DFT results

## LiBC5 (space group Amm2)
PET-MAD-S 1.6 (machine-learned potential) results
min. optical phonon freq. at Γ (imag. as negative): 235.7 1/cm

## tetragonal RuCuAl₄ (space group I422)
MACE-MPA-0 (machine-learned potential) results
min. optical phonon freq. at Γ (imag. as negative): 143.4 1/cm

## In3Al2P4Sb (space group Cm)
GGA-PBEsol results
min. optical phonon freq. at Γ (imag. as negative): 36.80 1/cm

## tetragonal HfTi₂N₃ (space group I4/mmm)
PET-OMAD-S (machine-learned potential) results
min. optical phonon freq. at Γ (imag. as negative): 154.4 1/cm

## tetragonal Hg₂In (space group I4/mmm)
PET-OMat-S (machine-learned potential) results
min. optical phonon freq. at Γ (imag. as negative): 46.46 1/cm

## orthorhombic SnGe₄Si (space group Imm2)
GGA-PBEsol results
min. optical phonon freq. at Γ (imag. as negative): 56.49 1/cm

## orthorhombic TaWMo₂ (space group Cmm2)
GGA-PBE results
min. optical phonon freq. at Γ (imag. as negative): 99.38 1/cm

## monoclinic InGa₂Sb₃ (space group Cm)
SevenNet-0 (machine-learned potential) results
min. optical phonon freq. at Γ (imag. as negative): 48.55 1/cm